First-principles data

crystal & symmetry & case & theory & remark & result \\
\hline
AmOBr & - & sheet & PBEsol & without LO-TO splitting & highest optical phonon frequency at Γ 468 cm⁻¹ \\
In$_3$Cu$_2$Co$_2$Sb$_3$ & P3m1 & - & PBEsol & - & V/N 19 Å^3/atom \\